Simulation summary

We ran DFT (r2SCAN) on Li3Fe3Te2O12 (space group P2) and found that its density is 5.04 g/cm3, its energy relative to the most stable decomposition products is 21 meV per atom and its cohesive energy per atom is 4.47 eV/atom.

We ran r2SCAN+rVV10 on orthorhombic Cs₂MgCl₄ (space group Pnma) and found that its density is 3.08 g/cm3, its energy relative to the most stable decomposition products is 30 meV per atom and its cohesive energy per atom is 3.55 eV/atom.

When inverse weberite MnFeF₅·2H₂O is calculated with r2SCAN+U, the density is 2.92 g/cm3 and the energy relative to the most stable decomposition products is -2 meV per atom.

When CuCN (space group P63mc) is calculated with DFT (r2SCAN), the density is 4.20 g/cm3 and the cohesive energy per atom is 5.01 eV/atom. Experiment gives CuCN (phase not stated) a density of 2920 kg/m³ (298 K).